Calculated properties

dissociation of Zn(C₂H₅)₂* into Zn(C₂H₅)* and C₂H₅* on the Ru(0001) surface precovered with C₂H₅ at 4.9 nm⁻², 1.02 nm² surface supercell by harmonic transition-state theory on optB88-vdW//rev-vdW-DF2 (remark: the same calculation in rev-vdW-DF2 missed its lab check on clean surfaces' barriers; an adsorbed state may be short-lived; the layer has a lower arrangement that the search missed; the search may have missed a lower arrangement of the layer; no saddle, as the path falls straight to the products; may be too fast, as any rise to the separated fragments isn't counted) -> log10 k_fwd (s⁻¹) at 200 °C 11.7, log10 k_fwd (s⁻¹) at 300 °C 11.8, log10 k_fwd (s⁻¹) at 400 °C 11.9
reaction Ti(NH2)Cp2* → TiCp2* + NH2* on N/Ti-terminated TiN(100) by harmonic transition-state theory on optB88-vdW//rev-vdW-DF2 (remark: the same calculation in rev-vdW-DF2 missed its lab check on barriers) -> log10 k_fwd (s⁻¹) at 200 °C -3.6, log10 k_fwd (s⁻¹) at 300 °C -0.7, log10 k_fwd (s⁻¹) at 400 °C 1.4, log10 of the backward rate constant in site⁻¹ s⁻¹ at 300 °C and unit coverages 10.5
adsorbed Co(CO)₃(NO) splitting into adsorbed Co(CO)₂(NO) and adsorbed CO on the Si-terminated (111) facet of CoSi₂, precovered with 3.6 CO nm⁻², 1.12 nm² surface supercell by harmonic transition-state theory on r2SCAN+rVV10//rev-vdW-DF2 (remark: the same calculation in rev-vdW-DF2 missed its lab check on clean surfaces' barriers; may be too fast, as any rise to the separated fragments isn't counted) -> log10 k_fwd (s⁻¹) at 200 °C 6.5, log10 k_fwd (s⁻¹) at 300 °C 7.6, log10 k_fwd (s⁻¹) at 400 °C 8.4
Al(CH₃)₂Cl* → Al(CH₃)₂* + Cl* on Al/Ni-terminated NiAl(110) with 3.0 (EtCp) per nm² already adsorbed, 1.64 nm² surface supercell by harmonic transition-state theory on optB88-vdW//rev-vdW-DF2 (remark: the same calculation in rev-vdW-DF2 missed its lab check on clean surfaces' barriers; it may split as it lands; getting through the layer probably has a higher barrier; may be too fast, as any rise to the separated fragments isn't counted) -> log10 k_fwd (s⁻¹) at 200 °C -1.4, log10 k_fwd (s⁻¹) at 300 °C 0.8, log10 k_fwd (s⁻¹) at 400 °C 2.4
the reaction N2O* → NO* + N* on Rh(111) precovered with 6.0 Cl per nm², 1.01 nm² cell by harmonic transition-state theory on r2SCAN+rVV10//rev-vdW-DF2 (remark: the same calculation in rev-vdW-DF2 missed its lab check on clean surfaces' barriers; the barrier may be too high, as the path starts above the reactants' lowest state; the slab's lower magnetic state isn't used) -> log10 k_fwd (s⁻¹) at 200 °C 4.7, log10 k_fwd (s⁻¹) at 300 °C 6.0, log10 k_fwd (s⁻¹) at 400 °C 6.9, log10 of the backward rate constant in site⁻¹ s⁻¹ at 300 °C and unit coverages -2.4, log10 of the reactive uptake coefficient at 300 °C, excluding site blocking by the layer -4.0
reaction SiH3CH3* → SiH2CH3* + H* on Si-terminated tetragonal MoSi2(112) precovered with 3.6 (Cp) per nm², 1.65 nm² surface supercell by harmonic transition-state theory on rev-vdW-DF2 (remark: this method missed its lab check on clean surfaces' barriers; the layer rearranges into a higher form than its reference, and a lower one may exist; the search may have missed a lower arrangement of the layer) -> log10 k_fwd (s⁻¹) at 200 °C 0.2, log10 k_fwd (s⁻¹) at 300 °C 2.1, log10 k_fwd (s⁻¹) at 400 °C 3.5, log10 of the backward rate constant in site⁻¹ s⁻¹ at 300 °C and unit coverages 3.7, log10 of the reactive uptake coefficient at 300 °C, excluding site blocking by the layer -10.8
reaction H2O2* → 2 OH* on Ir(111) precovered with 1.9 hfac per nm², 1.61 nm² cell, hfac: hexafluoroacetylacetonate by harmonic transition-state theory on rev-vdW-DF2 (remark: this method missed its lab check on clean surfaces' barriers; an adsorbed state may be short-lived; the saddle has no imaginary mode on a rigid slab; the saddle is mainly another motion than the bond's breaking) -> log10 k_fwd (s⁻¹) at 200 °C 12.3, log10 k_fwd (s⁻¹) at 300 °C 12.3, log10 k_fwd (s⁻¹) at 400 °C 12.3
SiCl₂I* dissociation to SiClI* + Cl* on the Ti₅Si₃(0001) surface exposing both Si and Ti by harmonic transition-state theory on rev-vdW-DF2 (remark: this method missed its lab check on barriers; the program warned about an electronic state; the barrier may be too low, as DFT didn't follow the whole path) -> log10 k_fwd (s⁻¹) at 200 °C 6.8, log10 k_fwd (s⁻¹) at 300 °C 7.8, log10 k_fwd (s⁻¹) at 400 °C 8.6, log10 of the backward rate constant in site⁻¹ s⁻¹ at 300 °C and unit coverages -5.0
reaction Al(N(CH3)2)(Cp)* → Al(N(CH3)2)* + (Cp)* on Al-terminated D023-ZrAl3(110) by harmonic transition-state theory on r2SCAN+rVV10//rev-vdW-DF2 (remark: the same calculation in rev-vdW-DF2 missed its lab check on barriers) -> log10 k_fwd (s⁻¹) at 200 °C 6.5, log10 k_fwd (s⁻¹) at 300 °C 7.6, log10 k_fwd (s⁻¹) at 400 °C 8.4, log10 of the backward rate constant in site⁻¹ s⁻¹ at 300 °C and unit coverages 11.1
the reaction SiH3Cl* → SiH2Cl* + H* on Ni/Si-terminated NiSi(111) precovered with 1.7 CH2CHCH2 per nm², 1.16 nm² cell by harmonic transition-state theory on optB88-vdW//rev-vdW-DF2 (remark: the same calculation in rev-vdW-DF2 missed its lab check on clean surfaces' barriers; the barrier may be too low, as DFT didn't follow the whole path) -> log10 k_fwd (s⁻¹) at 200 °C 13.0, log10 k_fwd (s⁻¹) at 300 °C 13.1, log10 k_fwd (s⁻¹) at 400 °C 13.1, log10 of the backward rate constant in site⁻¹ s⁻¹ at 300 °C and unit coverages 2.1, log10 of the reactive uptake coefficient at 300 °C, excluding site blocking by the layer -0.1
reaction Ni(Me-amd)* + H* → Ni* + HMe-amd* on Al-terminated Ni2Al3(10-11), HMe-amd: N,N'-dimethylacetamidine, Me-amd: N,N'-dimethylacetamidinate by harmonic transition-state theory on optB88-vdW//rev-vdW-DF2 (remark: the same calculation in rev-vdW-DF2 missed its lab check on barriers) -> log10 of the forward rate constant in s⁻¹ at 200 °C, per site at unit coverages -5.7, log10 of the forward rate constant in s⁻¹ at 300 °C, per site at unit coverages -2.6, log10 of the forward rate constant in s⁻¹ at 400 °C, per site at unit coverages -0.5, log10 of the backward rate constant in site⁻¹ s⁻¹ at 300 °C and unit coverages 3.0
Al(CH₃)₃* dissociation to Al(CH₃)₂* and CH₃* on the Al-terminated Al₃Ta(110) surface at a precoverage of 5.7 I nm⁻², 1.4 nm² surface supercell by harmonic transition-state theory on optB88-vdW//rev-vdW-DF2 (remark: the same calculation in rev-vdW-DF2 missed its lab check on clean surfaces' barriers; the layer rearranges into a higher form than its reference, and a lower one may exist; it may split as it lands; only an estimate, as no saddle converged) -> log10 k_fwd (s⁻¹) at 200 °C 9.0, log10 k_fwd (s⁻¹) at 300 °C 9.7, log10 k_fwd (s⁻¹) at 400 °C 10.1
reaction Co(iPr-dad)2* → Co(iPr-dad)* + iPr-dad* on Co/Si-terminated CoSi(100) precovered with 20.5 Co per nm², 1.56 nm² cell, iPr-dad: 1,4-diisopropyl-1,4-diazabutadiene by harmonic transition-state theory on optB88-vdW//rev-vdW-DF2 (remark: the same calculation in rev-vdW-DF2 missed its lab check on clean surfaces' barriers; the barrier may be far too high, as the path may not begin at the reactant's lowest pose; the surface itself rearranges; DFT didn't follow the whole path; may be too fast, as any rise to the separated fragments isn't counted) -> log10 k_fwd (s⁻¹) at 200 °C -17.5, log10 k_fwd (s⁻¹) at 300 °C -12.2, log10 k_fwd (s⁻¹) at 400 °C -8.5, log10 of the reactive sticking probability at 300 °C 0.0
the reaction H2* → 2 H* on Si-terminated TaSi2(10-12) precovered with 11.8 Si per nm², 1.53 nm² cell by harmonic transition-state theory on optB88-vdW//rev-vdW-DF2 (remark: the same calculation in rev-vdW-DF2 missed its lab check on clean surfaces' barriers) -> log10 k_fwd (s⁻¹) at 200 °C 4.0, log10 k_fwd (s⁻¹) at 300 °C 5.0, log10 k_fwd (s⁻¹) at 400 °C 5.7, log10 of the backward rate constant in site⁻¹ s⁻¹ at 300 °C and unit coverages -1.6, log10 of the reactive sticking probability at 300 °C -6.7
SiBr₃Cl(ads) → SiBr₂Cl(ads) + Br(ads) on HfSi(210) (Si termination, b < c < a setting) by harmonic transition-state theory on rev-vdW-DF2 (remark: this method missed its lab check on barriers) -> log10 k_fwd (s⁻¹) at 200 °C 11.7, log10 k_fwd (s⁻¹) at 300 °C 11.9, log10 k_fwd (s⁻¹) at 400 °C 12.0, log10 of the backward rate constant in site⁻¹ s⁻¹ at 300 °C and unit coverages -9.8, log10 of the reactive sticking probability at 300 °C 0.0
the reaction CH3OH* → CH2OH* + H* on Mo(321) precovered with 2.7 CH2CHCH2 per nm², 1.11 nm² cell by harmonic transition-state theory on optB88-vdW//rev-vdW-DF2 (remark: the same calculation in rev-vdW-DF2 missed its lab check on clean surfaces' barriers; the layer rearranges into a higher form than its reference, and a lower one may exist) -> log10 k_fwd (s⁻¹) at 200 °C 5.2, log10 k_fwd (s⁻¹) at 300 °C 6.5, log10 k_fwd (s⁻¹) at 400 °C 7.4, log10 of the backward rate constant in site⁻¹ s⁻¹ at 300 °C and unit coverages 1.3